DFT results

polar orthorhombic (Pca21) Hf0.5Zr0.5O2 with La on 3.12% of the cation sites and P on 3.12% of the cation sites (zero external stress, one Hf15Zr15LaPO64 SQS supercell, one domain, index 1 for the long axis and 3 for the polar axis, pointing along P relative to fluorite) was studied in r2SCAN+rVV10, where its clamped-ion piezoelectric constant e33 equals 0.57 C/m², its internal-strain part of the piezoelectric constant e33 equals -1.92 C/m² and its clamped-ion elastic constant C33 equals 429 GPa.
Within r2SCAN+rVV10, cation–anion codoped Pca2₁ Hf0.5Zr0.5O2 (Al on 6.25% of cation sites, H on 3.12% of anion sites) (zero external stress, one Hf15Zr15Al2O62H2 SQS supercell, one domain, index 1 for the long axis and 3 for the polar axis, pointing along P relative to fluorite) is found to have a clamped-ion piezoelectric constant e33 of 0.57 C/m², an internal-strain part of the piezoelectric constant e33 of -2.11 C/m² and a clamped-ion elastic constant C33 of 439 GPa.
Within r2SCAN+rVV10, polar orthorhombic (Pca21) Hf0.25Zr0.75O2 with Al on 12.5% of the cation sites and compensating vacancies on 3.12% of the O sites (zero external stress, one Zr21Hf7Al4O62 SQS supercell, one domain, index 1 for the long axis and 3 for the polar axis, pointing along P relative to fluorite) (remark: a more distorted form of the stress-free polar phase is lower; functionals disagree widely) is found to have a clamped-ion piezoelectric constant e33 of 0.47 C/m² and an internal-strain part of the piezoelectric constant e33 of -3.95 C/m².